Computed values

- SrCaBe4Si4 (P2/m), no spin: r²SCAN formation energy -0.23 eV/atom
- ClLi3NNi (No. 44): PBEsol formation energy -0.85 eV/atom